Simulation summary

Q: What does HSE06 give for the Mo interstitial in 4H-SiC (4H polytype, charge +2, spin 1, about Cs symmetry) (remark: the ground state is unsure)?
A: The sum of C atomic spin populations is 0.67 electrons, the sum of Mo atomic spin populations is 1.09 electrons and the sum of Si atomic spin populations is 0.24 electrons.

Task: estimate the DD-PBE0 on HSE06 geometries result for Hf-site Y paired with O-site C in monoclinic HfO2 (charge 0, spin 1/2, on the O site with 3 Hf at a mean 2.08 Å, about C1 symmetry).
Answer: sum of C atomic spin populations 0.72 electrons, sum of Hf atomic spin populations 0.07 electrons, sum of O atomic spin populations 0.21 electrons and sum of Y atomic spin populations 0.00 electrons

Task: estimate the r2SCAN on HSE06 geometries result for a Tc substitutional in cubic diamond (C) (charge 0, spin 1/2, about D2d symmetry).
Answer: sum of C atomic spin populations 0.24 electrons and sum of Tc atomic spin populations 0.76 electrons